Calculated properties

With r2SCAN-L, we obtain for BaYPd<sub>4</sub> (space group F-43m) an electronic DOS in a window of about ±0.2 eV centered on the Fermi energy of 0.620 states/eV per atom.

With GGA-PBEsol, we obtain for La<sub>2</sub>Te<sub>2</sub>HF (space group P-6m2) an elastic stiffness coefficient c<sub>33</sub> of 114.5 GPa, an elastic stiffness coefficient c<sub>44</sub> of 48.53 GPa, a Voigt-Reuss-Hill Poisson ratio ν<sub>VRH</sub> of 0.246, a longitudinal sound velocity v<sub>l</sub> (polycrystalline) of 4.376 km s⁻¹, a transverse wave speed c<sub>T</sub> in a polycrystalline solid of 2.541 km s⁻¹ and a Debye characteristic temperature from elastic data of 296.8 K.

With GGA-PBEsol, we obtain for TiMo<sub>4</sub> (space group C2/m) ((010) plane strained biaxially by +2%) a volume per atom of 16 Å³/atom.

With optPBE-vdW, we obtain for RuCu<sub>3</sub>Al<sub>3</sub> (space group R3m) (-1% strain applied along the [11-20] axis) an electronic DOS in a window of about ±0.2 eV centered on the Fermi energy of 0.547 states/eV per atom.

Calculations on NbFe<sub>4</sub>Co (space group F-43m) with r²SCAN (remark: doubtful) yield an E<sub>f</sub> of 0.1 eV/atom.

Calculations on ThRhAs (space group F-43m) with revM06 yield a calculated smallest direct gap of 2.775 eV.

With GW (G0W0@PBE), we obtain for ZrPtS<sub>4</sub> (space group P2/m) a calculated smallest direct gap of 1.654 eV.

Calculations on Mn2Pd3Ag4Au2 (space group C2/m) (no spin) with SCAN+rVV10 (remark: doubtful: it includes the strain energy of another functional's geometry) yield a total energy relative to the ferromagnetically initialized calculation of 3190 meV per Mn atom.

In the lab, Y2O3 (B, C2/m) at ambient pressure shows a refractive index of 1.97 (at 589 nm). With HSE, we obtain for monoclinic yttrium sesquioxide (under 10 GPa pressure) an optical absorption threshold at 10 per micron of 6.640 eV, a reflectance R at λ = 589 nm of 10.68 %, a refractive index at 589 nm of 1.971, an optical constant k at λ = 589 nm of 0.000, a refractive index at 193 nm of 2.474 and an optical constant k at λ = 193 nm of 0.069.

Calculations on Zr<sub>2</sub>FeSi<sub>3</sub> (space group P6<sub>3</sub>/mmc) with GGA-PBEsol yield an E<sub>f</sub> of -0.8 eV/atom.

With SevenNet-l3i5 (machine-learned potential), we obtain for MnNi<sub>6</sub>Cd (space group P4/mmm) a lowest zone-center optical phonon frequency (negative if imaginary) of 108.1 1/cm.

With r²SCAN, we obtain for MnNi<sub>6</sub>Cu (space group P4/mmm) a volume per atom of 11 Å³/atom.